First-principles data

According to DFT (PBE), a neutral Ga-on-Al antisite (site 3 of 3) in GaAlN2 (Cm) (48-atom cell, from the pure elements) has an E_f of 1.9 eV.

According to HSE06@PBE, InGaAl2P4 (R3m) has a calculated bandgap energy of 2.1 eV.

According to DFT-LDA, a (101)-oriented surface of RhCo₂Pt₃ (P4/mmm, no. 123) (10.6 Å thick layer) has an E_vac − EF of 5.0 eV.

According to DFT (PBE), the (001) surface of Ca2Ag7 (Cmcm) (21.4 Å film) has a D(E) averaged from about 0.2 eV below to about 0.2 eV above EF of 0.416 states/eV per atom.